## Ge DB backed by three Ge atoms near the Ge(001)/GeO2 interface, 1.5 Å into the Ge from interface 2, total charge +1, reaction: Ge-H + H on an anion → bare Ge + H2
r2SCAN results
remark: one path at one site in one model; the reactants have a lower arrangement; not checked against measurements
forward barrier height: 0.86 eV
EFS − EIS: 0.75 eV

## Ru monomer on Mo(110) with a quarter of the first-layer atoms replaced by Ta
PBEsol results
remark: the same calculation in r2SCAN+rVV10 missed its lab check on metal adatoms; the added element's arrangement is assumed
adsorption energy referenced to the isolated gas-phase atom (negative if bound): -7.198 eV

## brookite TiO2 with 2 La for Ti and 1 O vacancy in 16 formula units, lowest arrangement found, stress-free
PBEsol results
remark: the same calculation in r2SCAN+rVV10 missed its lab check; the rutile cell is partly reconstructed; the rutile cell can't hold a distortion that may lower it; the brookite cell is partly reconstructed; these methods wrongly put other TiO2 phases below rutile; the brookite cell's phonons weren't tested
energy relative to rutile: -66.0 meV per formula unit

## reaction Ru(Me-amd)2(CO)2* → Ru(CH3NC(CH3)NCH2)(Me-amd)(CO)2* + H* on Ru(0001) precovered with 10.1 H per nm², 1.59 nm² cell, Me-amd: N,N'-dimethylacetamidinate
rev-vdW-DF2 results
remark: this method missed its lab check on clean surfaces' barriers; the search may have missed a lower arrangement of the layer
activation barrier relative to the adsorbed reactant: 0.83 eV

## gaseous W(Si(OSiH3)3)Cl4
ωB97X-D3(BJ) results
permanent electric dipole moment (μ): 3.24 D

## O1 Zn1, calcium substitutional on zinc (Ca_{Zn}), with the pure elements as reservoirs
HSE06 results
remark: not checked against measurements
defect formation enthalpy with the Fermi energy at midgap: -2.27 eV
thermodynamically stable charge state at EF = E_VBM + Eg/2: 0.00 e
formation energy in the 0 charge state with the Fermi level at the valence band maximum: -2.27 eV

## In-Ga-Zn oxide (amorphous, 4:1:1 metal atomic ratio), In atom (with a share of the trapped electrons; neighbours O at 2.11, 2.14, 2.26 and 2.35 Å; H at 2.25 Å; nearest metal In at 2.90 Å; 1.99 Å from the defect) at an O vacancy holding one H (charge -1; as H on metal; the missing O was bonded to 4 In; nearest metals In at 1.8 Å, In at 2.0 Å, In at 2.6 Å, In at 2.8 Å and In at 3.4 Å)
HSE06 ΔSCF on r²SCAN geometries results
remark: not checked against measurements; a learned potential made the glass; it may ionize in a larger cell; metals trap two of the electrons, and in HSE06 such forms are almost never as stable as charge +1; without the cell's charged background, about 0.2 eV higher per unit of positive charge
In 3d chemical shift in binding energy, referenced to the average of all In sites in the defect-free film: -0.47 eV

## bixbyite In2O3 [Ia-3, No. 206], iron substitutional on indium (Fe_{In}), on the In site with 6 O neighbours at a mean 2.18 Å, net spin 3 μB at charge +2 and 4 μB at charge +1, in a metastable form at charge +1
DD-r²SCAN results
remark: such values missed their lab check
vertical emission energy for radiative electron capture at charge state +2: 1.84 eV